Computed values

Crystal, Space group, System, Functional, Remark, Result
AgAl, No. 59, "neutral Al vacancy defect (Vac_{Al}), periodic cell with 32 atoms", DFT (r2SCAN), -, "avg. 1NN radial relaxation around the defect (+ outward, − inward) -0.032 Å; maximum displacement of a host atom from its unrelaxed position 0.067 Å"
GdCuIn, P-62m, -, DFT (r2SCAN), doubtful: it relaxed to a cell whose proportions differ from the given one's by over 8%, V/N 21.3 Å^3/atom
(001) CdHg₂O₆Se surface, No. 2, thickness t = 13.9 Å, r²SCAN+rVV10, -, E_surf 0.45 J m-2
Al₂Mg₂S₂Se₃, No. 164, -, PET-OMat-S+D3(BJ) (machine-learned potential), without LO-TO splitting, highest phonon wavenumber at q = 0 (without LO–TO splitting) 583 cm⁻¹
(112̄0) AuBa₂P surface, No. 160, thickness t = 6.8 Å, HISS+SOC, -, theoretical bandgap 1.14 eV
Pd8ZnIn2, C2/m, -, hybrid DFT (HSE06), doubtful: it includes the strain energy of another functional's geometry, ΔHf -0.57 eV per atom
Ti6C3O2, C2/m, "(110) surface, 8.7 Å film", hybrid DFT (HSE06), -, electronic density of states near the Fermi level (within about 0.2 eV) 0.239 states/eV per atom
niobium oxytribromide, No. 113, "neutral Nb vacancy defect (Vac_{Nb}), periodic cell with 40 atoms", GW (G0W0 from r²SCAN), -, theoretical largest spacing between adjacent energy levels near the Fermi level 2.486 eV; theoretical gap between the highest occupied and lowest unoccupied levels 2.486 eV
Sr2OsRhO6, R-3, -, DFT (r2SCAN), -, V/N 12.4 Å^3/atom
(101) As₃Ba₂La₄N₂ surface, No. 139, thickness t = 4.8 Å, hybrid DFT (HSE06), -, electronic density of states near the Fermi level (within about 0.2 eV) 0.408 states/eV per atom
Fe₂Hf₃In, No. 123, -, PET-OMat-S (machine-learned potential), -, lowest zone-centre optic mode frequency (negative when imaginary) 47.73 cm⁻¹
HfN₇Ti₂Zr₄, No. 160, -, DFT-PBEsol, -, ΔHf -1.89 eV per atom